r2SCAN+rVV10 predicts that NaTlPuBr<sub>6</sub> in P-31c has a hole mass (in the ab plane) of 1.1 m_e and a hole mass (along c) of 1.0 m_e.
r²SCAN predicts that Ni3Zn2B in C2/m has a colour CIELAB (L*) of 77, a colour CIELAB (a*) of 3, a colour CIELAB (b*) of 6 and a colour CIELAB (C*) of 7.